At the ωB97M-V//ωB97X-D3(BJ) level, gaseous Pt(CO)3(PMe3) (name: tricarbonyl(trimethylphosphine)platinum) shows a fraction of the vertically ionized orbital outside the occupied free-atom shells of 5 % and a root-mean-square radius of the orbital emptied on vertical ionisation of 2.1 Å.